Q: What does optB88-vdW give for Mo₂Re₂S₅Te₃ [Pm]?
A: The D(E) averaged from about 0.4 eV below to about 0.4 eV above E_F is 0.427 states/eV per atom.